First-principles data

compound & space group & system & method & remark & result \\
\hline
Pb2ZrTiO6 (lead zirconium titanium oxide) & R3m & silver at the zirconium position & HSE06 & less sure for a partly filled d or f shell; the host's gap is unsure & (3+/-) defect level above the top of the valence band 0.67 eV; (3+/-) defect level below the bottom of the conduction band 3.24 eV; (-/2-) defect level above the top of the valence band 0.71 eV; (-/2-) defect level below the bottom of the conduction band 3.21 eV; (2-/3-) defect level above the top of the valence band 1.01 eV; (2-/3-) defect level below the bottom of the conduction band 2.91 eV \\
Al7 B1 N8 & Cm & vanadium at the boron position, alloy with ordered site occupancies & r2SCAN with HSE06 band edges & less sure for a partly filled d or f shell; the host's gap may be too narrow; this method missed its lab check & (2+/+) defect level above the top of the valence band 1.52 eV; (2+/+) defect level below the bottom of the conduction band 3.57 eV; (+/0) defect level above the top of the valence band 2.23 eV; (+/0) defect level below the bottom of the conduction band 2.85 eV; (0/-) defect level above the top of the valence band 4.18 eV; (0/-) defect level below the bottom of the conduction band 0.90 eV \\
ZnO (zinc oxide) & - & arsenic at the zinc position, N↑ − N↓ equivalent to 1 μB at q = +2 and 0 μB at q = +1 & r2SCAN & one charge is never the lowest (negative U); this method missed its lab check & (2+/+) defect level above the top of the valence band 0.31 eV; (2+/+) defect level below the bottom of the conduction band 0.95 eV \\
zinc-blende GaAs & F-43m & Mg on Ga's site next to O on As's site, in its lowest form at each charge & HSE06 & - & (0/-) defect level above the top of the valence band 1.23 eV; linear pressure coefficient of ε(0/-1) − E_VBM -15 meV/GPa; linear pressure coefficient of E_CBM − ε(0/-1) 133 meV/GPa \\
rhombohedral LaAlO3 & R-3c & vacant aluminum site, N↑ − N↓ equivalent to 1 μB at q = 0 and 0 μB at q = -1 & r2SCAN & the same atoms are lower as another defect; one charge is never the lowest (negative U); the spin is unsure; this method missed its lab check & (0/-) defect level above the top of the valence band 0.48 eV; (0/-) defect level below the bottom of the conduction band 3.91 eV \\
Ge4 S3 Se1 & P-1 & aluminum interstitial defect, alloy with ordered site occupancies & G₀W₀@r2SCAN + r2SCAN+rVV10 relaxation energies & a lower state may be missing; a charge may not be stable; not converged with the cell's size; not checked against measurements & (2+/+) defect level above the top of the valence band 0.48 eV \\
alpha-quartz SiO2 & P3221 & Mg on Si's site next to a vacancy of O, net spin 0 μB at charge +2 and 1 μB at charge +1, in a metastable form at charge +1 & r2SCAN & it has rearranged away from the named sites; an unsure charge correction; this method missed its lab check & (2+/+) defect level above the top of the valence band 0.66 eV; (2+/+) defect level below the bottom of the conduction band 5.95 eV \\
Ge & - & substitutional niobium impurity & DD-RSH-CAM & an unsure finite-size correction; spin-orbit coupling matters here, and is left out; less sure for a partly filled d or f shell; a charge may not be stable; this method missed its lab check & (+/0) defect level above the top of the valence band 0.06 eV; (0/-) defect level above the top of the valence band 0.11 eV; (0/-) defect level below the bottom of the conduction band 0.60 eV \\